We ran DFT (r2SCAN) on SrI2·H2O [Pnma, no. 62] and found that its occupation n_2p per O atom is 5.0, its occupied O 2p band centre relative to the VBM is -5.88 eV, its occupation n_1s per H atom is 0.4, its occupied H 1s band centre relative to the VBM is -8.51 eV, its occupation n_5p per I atom is 5.7 and its occupied I 5p band centre relative to the VBM is -1.14 eV.
When La4RhGa3 [Pmm2, no. 25] is calculated with DFT (r2SCAN), the net magnetic moment μ is 0.05 Bohr magnetons per atom.
We ran DFT (r2SCAN) on CsZr2(PO4)3 [R-3c] and found that its absolute value of the nuclear quadrupole coupling constant of zirconium is 13.7 MHz, its position of the highest-frequency peak in the zirconium NQR spectrum is 4.11 MHz, its electric field gradient Vzz at P is -0.78 ×10²¹ V/m² and its ηQ(P) is 0.62.
We ran r²SCAN+U shifted to the HSE06 gap on DyMnO3 (dysprosium manganite) [Pnma, no. 62] (remark: 4f levels left out) and found that its calculated offset of the absorption onset above the band gap is 0.77 eV, its optical absorption edge at 10 μm⁻¹ (direct transitions only) is 2.95 eV, its absorption coefficient at 589 nm from direct transitions is 0.018 per μm and its ideal solar conversion efficiency of a 0.5 micron thick PV cell without phonon-assisted absorption is 6.6 %.
We ran r²SCAN+U on Cs2CeNp3O12 [R-3m] and found that its saturation magnetization is 0.034 T.
We ran DFT (r2SCAN) on ScFeCoB2 [I-4m2] and found that its ΔEf is -0.49 eV per atom.
When Cu2PuCl8 [P-1, no. 2] is calculated with r²SCAN+rVV10, the magnitude of the Cu spin magnetic moment with spin-orbit coupling is 0.56 μB, the magnitude of the Pu spin magnetic moment with spin-orbit coupling is 3.62 μB and the total spin moment M_spin with spin–orbit coupling (SOC) is 1.86 μB per formula unit.
When Lu3SnC [Pm-3m, no. 221] is calculated with DFT (r2SCAN), the L* is 73, the a* is -3, the CIELAB b* is 5 and the C* value in CIELAB color space is 6.
When MoO3·H2O [P-1, no. 2] is calculated with r²SCAN+rVV10 shifted to the HSE06 gap, the n∞ is 1.97, the high-frequency dielectric constant ε∞ is 3.90, the refractive index n (λ = 589 nm) is 2.03, the birefringence in the long-wavelength limit is 0.220, the refractive-index anisotropy at 589 nm is 0.239 and the reciprocal dispersive power is 26.
We ran r²SCAN+rVV10 on Tl2PbPuS4 [P2/m] and found that its electron effective mass mn* (density of states) is 12 m₀, its conduction-band effective DOS at 300 K is 1e+21 cm⁻³, its separation between the lowest conduction band and the next one of the same spin is 0.00 eV, its effective mass of holes is 0.39 m₀, its mdh* is 0.57 m₀ and its Nv at 300 K is 1.1e+19 cm⁻³.
When RaAgF4 [I4/mcm, no. 140] is calculated with r²SCAN shifted to the HSE06 gap, the refractive index at 589 nm (E ⊥ c) is 1.60 and the refractive index at 589 nm for light polarized along c is 1.68.
We ran hybrid DFT (HSE06) on Cr2TiS4 [C2/m, no. 12] and found that its smallest eigenvalue of the electron effective-mass tensor is 0.64 m₀, its largest eigenvalue of the electron effective-mass tensor is 1.4 m₀, its electron effective mass mn* (density of states) is 2.1 m₀, its conduction-band effective DOS at 300 K is 7.9e+19 cm⁻³, its effective mass of holes is 0.94 m₀ and its smallest principal hole effective mass is 0.58 m₀.
We ran DFT (r2SCAN) on BaCu2GaSn [P4/nmm, no. 129] and found that its Drude plasma frequency is 4.27 eV, its √⟨v_F²⟩ is 5.49 ×10⁵ m/s, its λ × ρ0 is 18.4 ×10⁻¹⁶ Ω m², its lowest Drude plasma frequency is 1.86 eV, its ħω_p (max) is 5.06 eV and its product of resistivity and electron mean free path along the most favourable axis is 13.6 ×10⁻¹⁶ Ω m².
When RbLiZrSe3 [P21/m] is calculated with r²SCAN+rVV10, the valence-band separation Ev1 − Ev2 is 0.00 eV.
When Cs3Na2I3Cl2 [I4/mmm, no. 139] is calculated with r²SCAN+rVV10, the energy above the convex hull is 70 meV atom⁻¹, the cohesive energy is 3.03 eV per atom, the ρ is 3.54 g/cm³ and the heat of formation with spin-orbit effects included is -1.863 eV per atom.
We ran r²SCAN+rVV10 on Pb3Ga2Cl8 [C2/m, no. 12] and found that its average Bader charge of Pb is 1.32 e, its average Bader charge of Ga is 0.76 e and its average Bader charge of Cl is -0.68 e.
When SrPdZrS3 [P21/m] is calculated with DFT (r2SCAN), the solar energy absorption of an opaque layer is 73 %, the visible light transmittance of a 10 nm film is 58 %, the hyperbolic spectral bandwidth Δ(ħω) is 0.11 eV and the mean imaginary part of the interband dielectric function from 800 to 2500 nm is 2.7.
We ran DFT (r2SCAN) on Ca3Mg4Pd4 [Immm, no. 71] and found that its occupation n_4d per Pd atom is 9.7 and its palladium 4d band centre (filled states only, Fermi level at zero) is -3.02 eV.
We ran r²SCAN+rVV10 on LaYBiI2 [P3m1, no. 156] and found that its minimum Y–Bi interatomic distance is 3.07 Å, its minimum Y–I interatomic distance is 3.18 Å, its minimum La–Bi interatomic distance is 3.22 Å and its minimum La–I interatomic distance is 3.29 Å.
We ran hybrid DFT (HSE06) on Ba3FeSb2O9 [C2/m, no. 12] and found that its maximum absolute site-projected moment within Fe spheres is 3.45 μB.
We ran hybrid DFT (HSE06) on C4H6DyFO6 [C2/m, no. 12] (remark: 4f levels left out) and found that its calculated direct gap Eg^dir is 6.72 eV.
When Ag2Au9In [P4/mmm, no. 123] is calculated with DFT (r2SCAN), the ρλ product along the least favorable axis is 10.6 ×10⁻¹⁶ Ω m².
We ran r²SCAN+rVV10 on ZrC5H5Br3 [P-1] and found that its B/G is 1.94, its longitudinal wave speed cL is 2.87 km/s, its speed of sound (transverse waves) is 1.58 km/s, its average sound speed v_avg is 1.77 km/s, its Debye temperature is 216 K and its κph,min is 0.56 W/m·K.
We ran DFT (r2SCAN) on TiTaRh [Cmcm] and found that its Drude plasma frequency is 4.32 eV, its √⟨v_F²⟩ is 3.63 ×10⁵ m/s, its λ × ρ0 is 10.7 ×10⁻¹⁶ Ω m², its lowest Drude plasma frequency is 3.84 eV, its ħω_p (max) is 4.96 eV and its product of resistivity and electron mean free path along the most favourable axis is 7.98 ×10⁻¹⁶ Ω m².